r²SCAN run on tetragonal Sc2MgZrN (space group P4/mmm) finished: EFG tensor eigenvalue Vzz for N = -0.66 ×10²¹ V/m², N quadrupolar asymmetry parameter ηQ = 0.00, absolute value of eQV_zz/h at the nitrogen nucleus = 0.328 MHz, highest ν_NQR(N) = 0.246 MHz
r²SCAN+rVV10 run on monoclinic RbPTeSe3 (space group C2/m) finished: EFG tensor eigenvalue Vzz for Rb = -2.75 ×10²¹ V/m², Rb quadrupolar asymmetry parameter ηQ = 0.33, absolute value of eQV_zz/h at the rubidium nucleus = 8.88 MHz, highest ν_NQR(Rb) = 4.52 MHz, EFG tensor eigenvalue Vzz for P = -1.85 ×10²¹ V/m², P quadrupolar asymmetry parameter ηQ = 0.40
r²SCAN run on tetragonal SrAu2O4 (space group I41/a) finished: EFG tensor eigenvalue Vzz for Sr = 1.82 ×10²¹ V/m², Sr quadrupolar asymmetry parameter ηQ = 0.00, absolute value of eQV_zz/h at the strontium nucleus = 13.5 MHz, highest ν_NQR(Sr) = 2.24 MHz, EFG tensor eigenvalue Vzz for O = -14.5 ×10²¹ V/m², O quadrupolar asymmetry parameter ηQ = 0.69
r²SCAN run on Sc6GeP2Te3 (space group C2/m) finished: EFG tensor eigenvalue Vzz for Ge = 0.70 ×10²¹ V/m², Ge quadrupolar asymmetry parameter ηQ = 0.14, absolute value of eQV_zz/h at the germanium nucleus = 3.31 MHz, highest ν_NQR(Ge) = 0.551 MHz, EFG tensor eigenvalue Vzz for P = -0.18 ×10²¹ V/m², P quadrupolar asymmetry parameter ηQ = 0.22
r²SCAN run on monoclinic Sc3MnSi3 (space group C2/m) finished: EFG tensor eigenvalue Vzz for Mn = -2.16 ×10²¹ V/m², Mn quadrupolar asymmetry parameter ηQ = 0.37, absolute value of eQV_zz/h at the manganese nucleus = 17.2 MHz, highest ν_NQR(Mn) = 5.04 MHz
r²SCAN run on SrLaIrO6 (space group P-31c) finished: EFG tensor eigenvalue Vzz for Sr = 2.56 ×10²¹ V/m², Sr quadrupolar asymmetry parameter ηQ = 0.00, absolute value of eQV_zz/h at the strontium nucleus = 18.9 MHz, highest ν_NQR(Sr) = 3.14 MHz, EFG tensor eigenvalue Vzz for La = 12.2 ×10²¹ V/m², La quadrupolar asymmetry parameter ηQ = 0.00
r²SCAN run on Cr2MnSnN (space group P4/mmm) finished: EFG tensor eigenvalue Vzz for Cr = -5.38 ×10²¹ V/m², Cr quadrupolar asymmetry parameter ηQ = 0.16, absolute value of eQV_zz/h at the chromium nucleus = 19.5 MHz, highest ν_NQR(Cr) = 9.79 MHz, EFG tensor eigenvalue Vzz for Mn = -8.13 ×10²¹ V/m², Mn quadrupolar asymmetry parameter ηQ = 0.21
r²SCAN run on TiAgZn (space group P4/nmm) finished: EFG tensor eigenvalue Vzz for Zn = -2.48 ×10²¹ V/m², Zn quadrupolar asymmetry parameter ηQ = 0.00, absolute value of eQV_zz/h at the zinc nucleus = 7.32 MHz, highest ν_NQR(Zn) = 2.19 MHz
r²SCAN run on tetragonal Hf4Co4Si7 (space group I4/mmm) finished: EFG tensor eigenvalue Vzz for Co = -2.78 ×10²¹ V/m², Co quadrupolar asymmetry parameter ηQ = 0.83, absolute value of eQV_zz/h at the cobalt nucleus = 28.2 MHz, highest ν_NQR(Co) = 5.60 MHz
r²SCAN run on monoclinic CaInTaO5 (space group C2/c) finished: EFG tensor eigenvalue Vzz for Ca = 4.98 ×10²¹ V/m², Ca quadrupolar asymmetry parameter ηQ = 0.43, absolute value of eQV_zz/h at the calcium nucleus = 4.91 MHz, highest ν_NQR(Ca) = 1.03 MHz, EFG tensor eigenvalue Vzz for In = 7.71 ×10²¹ V/m², In quadrupolar asymmetry parameter ηQ = 0.56
r²SCAN+rVV10 run on C10H6N2O4S2 (space group P21/c) finished: EFG tensor eigenvalue Vzz for N = -7.85 ×10²¹ V/m², N quadrupolar asymmetry parameter ηQ = 0.11, absolute value of eQV_zz/h at the nitrogen nucleus = 3.88 MHz, highest ν_NQR(N) = 3.02 MHz, EFG tensor eigenvalue Vzz for S = -22.3 ×10²¹ V/m², S quadrupolar asymmetry parameter ηQ = 0.80
r²SCAN+rVV10 run on orthorhombic TlCdBr3 (space group Pnma) finished: EFG tensor eigenvalue Vzz for Tl = -2.75 ×10²¹ V/m², Tl quadrupolar asymmetry parameter ηQ = 0.18, EFG tensor eigenvalue Vzz for Cd = -2.79 ×10²¹ V/m², Cd quadrupolar asymmetry parameter ηQ = 0.97